Computed values

reaction Rh(C2H4)2(acac)* + H* → Rh(C2H4)2* + Hacac* on Rh(100), Hacac: acetylacetone (enol), acac: acetylacetonate
functional: harmonic transition-state theory on rev-vdW-DF2
remark: this method missed its lab check on barriers; the saddle is only one stage's, and another may be higher; DFT didn't follow the whole path
log10 of the forward reaction rate per site in s⁻¹ at unit coverages and 200 °C: 0.0
log10 of the forward reaction rate per site in s⁻¹ at unit coverages and 300 °C: 2.5
log10 of the forward reaction rate per site in s⁻¹ at unit coverages and 400 °C: 4.2
log₁₀(k_−1/s⁻¹), reverse step, per site with θ = 1 for each reacting adsorbate, T = 300 °C: -4.1

Ru(CHD)(CO)* → Ru(CO)* + CHD* step on Ru(101̄1), chd: 1,3-cyclohexadiene
functional: harmonic transition-state theory on RPBE//rev-vdW-DF2
remark: an adsorbate's ring lies on the surface, and has nearly left its metal; close to its periodic image, so may depend on the cell's size; the barrier may be too low, as DFT didn't follow the whole path; DFT didn't follow the whole path
log10 of the rate constant of the forward reaction in s⁻¹ at 200 °C: 0.5
log10 of the rate constant of the forward reaction in s⁻¹ at 300 °C: 2.7
log10 of the rate constant of the forward reaction in s⁻¹ at 400 °C: 4.3